{"formula": "rhombohedral SrTiO3", "sg": "No. 160", "xc": "HSEsol", "computed band gap [eV]": 3.3, "experimental value": "SrTiO3 (perovskite): band gap = 3.2 eV (n-type anode, band-gap light photon energy)"}
{"formula": "chalcopyrite AgAlSe2", "sg": "No. 122", "case": "at the lattice parameters of AgGaSe2", "xc": "PBE", "computed band gap [eV]": 1.1, "experimental value": "unstrained AgAlSe2 (chalcopyrite, I-42d): band gap = 2.55 eV"}
{"formula": "cubic K2SeBr6", "sg": "No. 225", "case": "under uniaxial strain of +2% in the [110] direction", "xc": "HSE06@PBE", "computed band gap [eV]": 2.2}
{"formula": "Cs3ZnCl5", "sg": "I4/mcm", "case": "on the lattice of Rb3ZnCl5", "xc": "PBE", "computed band gap [eV]": 4.7}
{"formula": "monoclinic Ba2CaB2O6", "sg": "No. 12", "case": "-3% (001) biaxial strain", "xc": "r²SCAN", "computed band gap [eV]": 4.8}
{"formula": "monoclinic GeC3O8", "sg": "No. 5", "xc": "GW (G0W0@PBE)", "computed band gap [eV]": 7.1}
{"formula": "orthorhombic NaCuH2S2", "sg": "No. 49", "case": "+1% (010) biaxial strain, out-of-plane dimension fixed", "xc": "HSE03", "computed band gap [eV]": 2.8}
{"formula": "Ga3PAs2", "sg": "P3m1", "case": "on the lattice of Al3PAs2", "xc": "HSE06", "computed band gap [eV]": 1.5}
{"formula": "chalcopyrite CuGaS2", "case": "starting from the monoclinic Cc structure", "xc": "PBE", "computed band gap [eV]": 0.7, "experimental value": "band gap = 2.5 eV (chalcopyrite, 298 K, direct)"}
{"formula": "GaSb", "sg": "R-3m", "xc": "LAK", "computed band gap [eV]": 0.4, "experimental value": "GaSb (phase not stated): band gap = 0.7 eV (direct, Γ15v-Γ1c transition)"}
{"formula": "GeSiO4", "sg": "P2", "xc": "HSE06@PBE", "computed band gap [eV]": 6.2}
{"formula": "orthorhombic GeSi7", "sg": "No. 25", "xc": "GFN1-xTB (tight binding)", "computed band gap [eV]": 0.3}
{"formula": "orthorhombic TiTaAl4", "sg": "No. 74", "case": "+1.6% (100) biaxial strain", "xc": "PBEsol", "computed band gap [eV]": 0.0}
{"formula": "monoclinic Mo2W3", "sg": "No. 12", "case": "at the lattice parameters of Nb2W3", "xc": "PBE", "computed band gap [eV]": 0.0}
{"formula": "Na2TaNbO6", "sg": "R3", "case": "-1% biaxial strain in the (0001) plane", "xc": "HSE06@PBE", "computed band gap [eV]": 4.6}
{"formula": "monoclinic Sn3SiO8", "sg": "No. 12", "xc": "HSE06", "computed band gap [eV]": 2.7}